DFT results

YAlO3 [Imma]
functional: GGA-PBEsol
calculated bandgap: 4.4 eV

wurtzite BeS [P63mc]
functional: HSE06@PBE
calculated bandgap: 4.7 eV
measured: BeS (F-43m): band gap 5.5 eV

SrGa2As2 [P21/c]
functional: PBE+D3(BJ)
harmonic average of the effective mass of holes over crystal directions: 0.562 m_e

ReAsF [P-6m2]
functional: optB86b-vdW
density of electronic states g(E) within roughly 0.2 eV on either side of the Fermi level: 0.742 states/eV per atom

Zr2NbHfSi4 [Pm]
functional: r²SCAN
density of electronic states g(E) within roughly 0.2 eV on either side of the Fermi level: 0.383 states/eV per atom

CoIn2O4 [Fd-3m]
functional: PBE+U
formation enthalpy: -1.8 eV/atom

BaAlGeH [P3m1]
functional: GGA-PBEsol
calculated bandgap: 0.7 eV

WMoSe2Te2 [P-6m2], +2.4% biaxial strain in the (0001) plane
functional: rev-vdW-DF2
avg. in-plane stress (+ = tension): 4.025 GPa

VI2 [P-3m1]
functional: DFT-LDA
atomic volume: 30 Å3/atom

Al2Ge4O11 [P-1], -1% uniaxial strain along [010]
functional: rev-vdW-DF2
harmonic average of the effective mass of holes over crystal directions: 3.173 m_e
elastic strain energy: 0.487 meV/atom
uniaxial stress (tension positive): -0.950 GPa

Bi2Sb2S3Te3 [Cm], +1% biaxial strain in the (010) plane
functional: DFT-LDA
electron band mass: 0.17 m_e

TaGe [F-43m]
functional: GGA-PBEsol
atomic volume: 24 Å3/atom

MgSnO2 [Pm]
functional: SevenNet-0 (machine-learned potential)
formation enthalpy: -1.8 eV/atom

Sc2SbAsSe3Te3, 2D sheet
functional: GGA-PBEsol
remark: doubtful
CBM depth below vacuum: 4.2 eV

spinel CdIn2O4, +0.5% uniaxial strain along [110]
functional: GGA-PBE
crystal density: 6.627 g/cm3
average nearest-neighbour interatomic distance: 2.218 Å
distance from cadmium to the closest atom in its first coordination shell: 2.234 Å
maximum distance from Cd to its first-shell neighbors: 2.237 Å
⟨ε⊥⟩: -0.168 %
measured: unstrained CdIn2O4 (spinel, Fd-3m): density 6.92 g/cm³ (powder)

Cd2HfTiO6 [R3]
functional: mBJ
remark: doubtful
electron band mass: 1.86 m_e

AgInPCl [P3m1], +3% biaxial strain in the (10-10) plane
functional: PET-OMAD-S+D3(BJ) (machine-learned potential)
elastic strain energy: 10.57 meV/atom
avg. in-plane stress (+ = tension): 2.285 GPa

hexagonal diamond (C)
functional: LCBOP (force field)
lowest optical-branch frequency at the BZ center (negative for an imaginary mode): 699.4 cm^-1

hexagonal HgO
functional: r2SCAN+D3(BJ)
crystal density: 11.09 g/cm3
average nearest-neighbour interatomic distance: 2.063 Å
unit-cell parameter a: 3.585 Å
c: 8.744 Å
closest interatomic contact involving mercury: 2.063 Å
measured: density 11.14 g/cm³ (trigonal), a = 3.577, c = 8.681 Å (trigonal)

PtSi [P4/nmm]
functional: r²SCAN
density of electronic states g(E) within roughly 0.2 eV on either side of the Fermi level: 0.123 states/eV per atom
G_VRH: 87.14 GPa
Young's modulus E in the Hill approximation: 227.7 GPa
VRH Poisson's ratio: 0.306
polycrystalline longitudinal sound velocity: 4.947 km s⁻¹
vt (polycrystal): 2.614 km s⁻¹

Zr2N [P42/mnm], -3% biaxial strain in the (001) plane
functional: GGA-PBEsol
unit-cell parameter a: 5.210 Å
c: 3.338 Å
crystal density: 7.201 g/cm3
average nearest-neighbour interatomic distance: 2.175 Å
distance from nitrogen to the closest atom in its first coordination shell: 2.175 Å
maximum distance from N to its first-shell neighbors: 2.250 Å

ScPb2NbO6 [Pmm2], +0.5% uniaxial strain along [010]
functional: r²SCAN
atomic volume: 14 Å3/atom

H2MnO2, 2D sheet, +2% biaxial strain in its plane
functional: HSE
largest local magnetic moment (spin contribution): 4.611 μB

Ti2Si3C5 [R3m]
functional: GGA-PBEsol
formation enthalpy: -0.2 eV/atom

Hf2Zr3S10 [C2/m]
functional: SevenNet-l3i5 (machine-learned potential)
G_VRH: 37.90 GPa
Young's modulus E in the Hill approximation: 101.4 GPa
VRH Poisson's ratio: 0.337
polycrystalline longitudinal sound velocity: 5.376 km s⁻¹
vt (polycrystal): 2.663 km s⁻¹
Debye temperature (elastic): 329.5 K

FeGaO2Cl2, 2D sheet
functional: HSE
calculated bandgap: 3.3 eV

KCrO2 [C2/m]
functional: SCAN
magnetic moment: 0.0 μ_B/atom

Cs2AgSbI6 [P4/mmm], at 2 GPa
functional: GGA-PBE
(V − V0)/V0: -9.807 %

MgMn6Ga3As3 [P-6m2], +1.6% biaxial strain in the (0001) plane
functional: PET-OMat-S (machine-learned potential)
elastic strain energy: 6.197 meV/atom
avg. in-plane stress (+ = tension): 4.058 GPa

MgI2, 2D sheet
functional: GGA-PBEsol
ionization energy: 6.3 eV

Ge5Si [Imm2]
functional: GFN1-xTB (tight binding)
remark: without LO-TO splitting
highest Γ-point phonon frequency: 312 cm^-1

Al2PAs [R3m]
functional: MACE-MPA-0 (machine-learned potential)
K0: 91 GPa